Sr2ScPd3Sn4 (P-4m2) | r2SCAN (remark: metallic, and in good metals electrons carry most of the heat) | bulk over shear modulus: 3.33 | longitudinal sound speed: 3.81 km/s | transverse sound speed: 1.76 km/s | mean sound speed: 1.99 km/s | Debye temperature: 204 K | minimum lattice thermal conductivity: 0.49 W/(m K)
ScMnB4 (P6/mmm) | r2SCAN | resistivity times mean free path along worst axis: 13.5 ×10⁻¹⁶ Ω m² | spin polarisation of current: 3 %
LaPtZn3 (Cmcm) | r2SCAN | plasma frequency: 3.63 eV | rms Fermi velocity: 5.64 ×10⁵ m/s | resistivity times mean free path: 22.7 ×10⁻¹⁶ Ω m² | lowest plasma frequency: 2.59 eV | highest plasma frequency: 4.37 eV | resistivity times mean free path along best axis: 16.2 ×10⁻¹⁶ Ω m²
La2MgAl (P4/mmm) | r2SCAN | elastic constant (C11): 53.1 GPa | elastic constant (C12): 32.6 GPa | elastic constant (C13): 34.5 GPa | elastic constant (C33): 49.4 GPa | elastic constant (C44): 38.7 GPa | elastic constant (C66): 37.8 GPa
Bi5CuS8 (F-43m) | r²SCAN+rVV10 | band centre from the valence band top (filled shells, S 3p): -2.66 eV
Ti2Fe2Rh2InAl (P-4m2) | r2SCAN | resistivity times mean free path along worst axis: 25.8 ×10⁻¹⁶ Ω m²
BaMg30MnO32 (P4/mmm) | r²SCAN+U | field gradient Vzz (Ba): 0.47 ×10²¹ V/m² | field gradient's asymmetry (Ba): 0.00 | quadrupole coupling size (Ba): 2.69 MHz | highest NQR line (Ba): 1.34 MHz | field gradient Vzz (Mn): 2.02 ×10²¹ V/m² | field gradient's asymmetry (Mn): 0.00
Cs2HoTmSe4 (P2/m) | r²SCAN+rVV10 | energy of formation: -2.03 eV per atom